Computed values

scandium platinum silicide ScPt$_{2}$Si [Cmcm] / r2SCAN / unit-cell parameter a: 3.707 angstrom / b-axis lattice constant: 9.826 angstrom / c: 6.971 angstrom / mass density: 12.12 g cm⁻³ / average nearest-neighbour interatomic distance: 2.515 angstrom / average distance d$_{avg}$ from Si to the 9 nearest atoms: 2.590 angstrom
ordered Mg$_{0.125}$Cd$_{0.125}$Zn$_{0.75}$S [P$\bar{4}$2m] / r2SCAN / unit-cell parameter a: 5.486 angstrom / c: 10.96 angstrom
RbAgO2 [Pmmm], N substituting for O, 1 in 16 / HSE06 / unit-cell parameter a: 3.034 angstrom / b-axis lattice constant: 3.860 angstrom / c: 6.060 angstrom / average of the 2 shortest interatomic distances from the doping site: 1.996 angstrom / change in cell volume per atom: 0.470 %
intermetallic TiTa$_{5}$ [P2$_{1}$/m], W on the Ti site, substituted fraction x = 1/4 / r2SCAN / unit-cell parameter a: 5.706 angstrom / b-axis lattice constant: 4.657 angstrom / c: 8.527 angstrom / average of the 8 shortest interatomic distances from the doping site: 2.803 angstrom / change in cell volume per atom: -0.342 %
intermetallic Nb$_{3}$Ru$_{4}$In [R$\bar{3}$m] / r2SCAN / unit-cell parameter a: 4.472 angstrom / c: 22.00 angstrom
barium gold arsenide BaAu$_{4}$As$_{2}$ [C2/m] / r2SCAN / unit-cell parameter a: 9.082 angstrom / b-axis lattice constant: 6.743 angstrom / c: 6.414 angstrom / mass density: 10.31 g cm⁻³ / average nearest-neighbour interatomic distance: 2.623 angstrom / angle β between the conventional lattice vectors a and c: 118.2 deg
litharge (lead monoxide), Ir on the Pb site, substituted fraction x = 1/16 / r2SCAN+rVV10 / unit-cell parameter a: 3.973 angstrom / c: 4.994 angstrom / average of the 4 shortest interatomic distances from the doping site: 1.995 angstrom / change in cell volume per atom: -0.592 %
IrAsTe [Pmn2$_{1}$] / r2SCAN / unit-cell parameter a: 3.939 angstrom / b-axis lattice constant: 5.067 angstrom / c: 6.210 angstrom
SrZrP2O8 [P-1], Hf substituting for Zr, 1 in 4 / r2SCAN / unit-cell parameter a: 5.142 angstrom / b-axis lattice constant: 7.747 angstrom / c: 7.904 angstrom / average of the 7 shortest interatomic distances from the doping site: 2.136 angstrom / change in cell volume per atom: -0.210 %
zinc-blende mercuric telluride, Sn on the Te site, substituted fraction x = 1/16 / r2SCAN / unit-cell parameter a: 6.571 angstrom / average of the 4 shortest interatomic distances from the doping site: 2.717 angstrom / change in cell volume per atom: -0.371 %
intermetallic MgScAu [P$\bar{6}$2m], Zn on the Au site (next to 3 Mg and 6 Sc), substituted fraction x = 1/9 / r2SCAN / unit-cell parameter a: 7.398 angstrom / c: 3.807 angstrom / average of the 9 shortest interatomic distances from the doping site: 2.906 angstrom / change in cell volume per atom: -0.062 %
vanadium molybdenum oxide V$_{3}$MoO$_{6}$ [R3], S on the O site (site 2 of 2), substituted fraction x = 1/24 / r2SCAN (remark: doubtful) / unit-cell parameter a: 5.028 angstrom / c: 14.41 angstrom / average of the 4 shortest interatomic distances from the doping site: 2.255 angstrom / change in cell volume per atom: 2.522 %